Simulation summary

| formula | symmetry | system | method | result |
|---|---|---|---|---|
| Mn2CoGe (manganese cobalt germanide) | #123 | neutral N interstitial (N_i), cell size N_atoms = 32 | PBEsol+DMFT | maximum dynamically screened moment of a d shell in the paramagnetic state 2.515 Bohr magnetons; max. instantaneous d moment 2.951 Bohr magnetons |
| Li2CoGeS4 | Pc | - | PBEsol+DMFT | maximum dynamically screened moment of a d shell in the paramagnetic state 2.779 Bohr magnetons; max. instantaneous d moment 2.829 Bohr magnetons |
| WTiO4 (tungsten titanium oxide) | #18 | (010) slab, film 9.9 angstroms in thickness | PBEsol+DMFT | maximum dynamically screened moment of a d shell in the paramagnetic state 0.055 Bohr magnetons; max. instantaneous d moment 1.253 Bohr magnetons |
| T′-La2CuO4 | I4/mmm | Se substituting for Cu, 1 in 5 | PBEsol+DMFT | maximum dynamically screened moment of a d shell in the paramagnetic state 0.113 Bohr magnetons; max. instantaneous d moment 0.684 Bohr magnetons |
| intermetallic VCrFe2 | #216 | (110) slab, film 6.0 angstroms in thickness | PBEsol+DMFT | maximum dynamically screened moment of a d shell in the paramagnetic state 1.437 Bohr magnetons; max. instantaneous d moment 2.278 Bohr magnetons; quasiparticle mass enhancement factor m*/mb 2.564 |
| NbRh | P4/mmm | Pd substituting for Rh, 25% Pd | PBEsol+DMFT | maximum dynamically screened moment of a d shell in the paramagnetic state 0.087 Bohr magnetons; max. instantaneous d moment 1.736 Bohr magnetons |
| Mn3Fe8Si5 (manganese iron silicide) | #221 | neutral vacancy on the Si sublattice (VSi) (site 3 of 3), cell size N_atoms = 32 | PBEsol+DMFT | maximum dynamically screened moment of a d shell in the paramagnetic state 2.552 Bohr magnetons; max. instantaneous d moment 2.935 Bohr magnetons |
| intermetallic FePt5 | #189 | Zn substitutional on Fe (ZnFe), site fraction 1/6 | PBEsol+DMFT | maximum dynamically screened moment of a d shell in the paramagnetic state 2.999 Bohr magnetons; max. instantaneous d moment 3.124 Bohr magnetons |
| intermetallic FeNi2 | #189 | (10-10) slab, film 11.7 angstroms in thickness | PBEsol+DMFT | maximum dynamically screened moment of a d shell in the paramagnetic state 2.643 Bohr magnetons; max. instantaneous d moment 2.818 Bohr magnetons |
| intermetallic CuCo2Sn2 | #13 | - | PBEsol+DMFT | maximum dynamically screened moment of a d shell in the paramagnetic state 0.298 Bohr magnetons; max. instantaneous d moment 1.388 Bohr magnetons |
| Ti3GaO (titanium gallium oxide) | #63 | - | PBEsol+DMFT | maximum dynamically screened moment of a d shell in the paramagnetic state 0.183 Bohr magnetons; max. instantaneous d moment 1.614 Bohr magnetons; quasiparticle mass enhancement factor m*/mb 1.250 |
| intermetallic Rh5Ni4 | #139 | - | PBEsol+DMFT | maximum dynamically screened moment of a d shell in the paramagnetic state 0.218 Bohr magnetons; max. instantaneous d moment 1.286 Bohr magnetons; quasiparticle mass enhancement factor m*/mb 1.529 |
| intermetallic RhCo2Ni | #99 | (110) slab, film 5.4 angstroms in thickness | PBEsol+DMFT | maximum dynamically screened moment of a d shell in the paramagnetic state 1.583 Bohr magnetons; max. instantaneous d moment 1.879 Bohr magnetons; quasiparticle mass enhancement factor m*/mb 4.072 |
| intermetallic Ta2W4Mo | #166 | neutral vacancy on the W sublattice (VW) (next to 3 Mo, 4 Ta and 7 W), cell size N_atoms = 28 | PBEsol+DMFT | maximum dynamically screened moment of a d shell in the paramagnetic state 0.061 Bohr magnetons; max. instantaneous d moment 1.705 Bohr magnetons |
| HfMoCN | #157 | In substitutional on Mo (InMo) (3-fold site), site fraction 1/9 | PBEsol+DMFT | maximum dynamically screened moment of a d shell in the paramagnetic state 0.109 Bohr magnetons; max. instantaneous d moment 1.744 Bohr magnetons |
| intermetallic Mn4GaAl5 | #12 | (100) slab, film 17.7 angstroms in thickness | PBEsol+DMFT | maximum dynamically screened moment of a d shell in the paramagnetic state 3.571 Bohr magnetons; max. instantaneous d moment 3.695 Bohr magnetons |